DFT results

formula  symmetry  system  functional  result  lab value
Cu12Al3Si  P4/mmm, #123  -  DFT (r2SCAN)  ω_max(Γ) without LO-TO splitting 305 cm^-1; frequency of the lowest-lying optical mode 77 cm^-1; r.m.s. frequency √⟨ω²⟩ of the vibrational modes 200.7 cm^-1  -
AlHf4N3  P63/mmc, #194  (10-13) surface plane  DFT (PBEsol)  surface energy 2.28 J m⁻²  -
MgCd2ZnO4  Imma, #74  -  hybrid DFT (HSE06)  calculated bandgap energy 1.94 eV  -
quadruple perovskite LaCu3Ru4O12  -  -  DFT (r2SCAN)  bulk elastic modulus 234 GPa  -
CaAu8Bi3  R3m, #160  -  r2SCAN+rVV10, from the optical spectrum  ωp,intra 2.52 eV  -
AuAlSiO4  R3c, #161  -  DFT (r2SCAN)  cell volume per atom 17.9 A^3/atom  -
holmium oxysulfate  C2/c, #15  (110) surface plane  DFT (r2SCAN)  surface energy 0.95 J m⁻²  -
Mo2As3  C2/m, #12  -  DFT (r2SCAN)  elastic shear modulus 75 GPa; elastic modulus 188 GPa  -
HgZn2Se3  Cc, #9  -  DFT (r2SCAN)  formation energy -0.64 eV atom⁻¹  -
ScHf5Si4  P4/m, #83  -  DFT (r2SCAN)  bulk elastic modulus 141 GPa  -
Ca3YIn4  P4/mmm, #123  -  DFT (r2SCAN)  cell volume per atom 27.8 A^3/atom  -
CuSn2As3  Cc  gap: HSE06, wavelength: 248, period: 100, width: 30, height: 150  Meep, on PBEsol  extinction ratio of the wire-grid polariser at a wavelength of 248 nm 26.9 dB; optical transmission through the wire-grid polarizer (WGP) at 248 nm 51 %  -
Y8P4S3  C2/m, #12  -  r2SCAN with the coupling to phonons  Sommerfeld coefficient γ (r2SCAN, SOC-corrected where applicable) 23.05 mJ/(mol K²)  -
scandium(III) sulfide  Fddd, #70  temperature: 300  Boltzmann equation in r2SCAN  Tr(κL)/3 at 300 K from DFT (r2SCAN) and the Boltzmann transport equation 5.32 W/(m K); smallest principal value of the lattice thermal conductivity tensor at 300 K from the Boltzmann transport equation with r²SCAN 5.14 W/(m K); ratio of maximum to minimum directional lattice thermal conductivity at 300 K from the Boltzmann transport equation with the r2SCAN functional 1.07; mean relative phonon linewidth at 300 K (r2SCAN) 1.2 %; off-diagonal share of the lattice thermal conductivity at 300 K from r2SCAN Boltzmann transport 7.03 %  -
NiV2O6  P-1  -  DFT (r2SCAN)  mass density 4.42 g cm⁻³; signed distance to the hull of all other phases (positive above) -4 meV atom⁻¹; atomisation energy per atom 5.69 eV atom⁻¹  -
chalcopyrite copper gallium telluride  I-42d, #122  start: HSE06  G₀W₀@HSE06  lowest direct QP gap from one-shot GW starting from HSE06 1.48 eV; smallest vertical gap relative to the band gap Eg, both from HSE06-based G₀W₀ 0.00 eV  band gap 1.24 eV (chalcopyrite, direct)
CeS2Br2  C2/m, #12  -  r2SCAN+rVV10  elastic shear modulus 8 GPa; elastic modulus 20 GPa  -
CuAlGeS4  I-4, #82  -  r2SCAN+rVV10  formation energy -0.73 eV atom⁻¹  -
Sc6Ni16Si7  Fm-3m  -  DFT (r2SCAN)  formation energy -0.77 eV atom⁻¹  -
TiMoS3  P21/m  -  DFT (r2SCAN)  magnetization M 0.00 μ_B/atom  -
CaPd4Au8  I4/mmm, #139  -  DFT (r2SCAN)  elastic shear modulus 32 GPa; elastic modulus 89 GPa  -
Fe2GeSi  P4/mmm  -  r2SCAN+rVV10, from the optical spectrum  ωp,intra 3.78 eV  -
PtGeS  Pca21  -  hybrid DFT (HSE06)  calculated bandgap energy 1.42 eV  -
Co2Al  P-3m1, #164  -  DFT (r2SCAN)  intermediate-to-maximum principal plasma frequency ratio 1; solar absorptivity of a planar surface 38 %; visible light transmittance of a film 10 nm thick 37 %; negative of the ratio of the real to the imaginary part of the permittivity at 633 nm 0.75; reflectance at 633 nm 65 %; reflectivity difference ΔR between polarisations at λ = 633 nm 5 points  -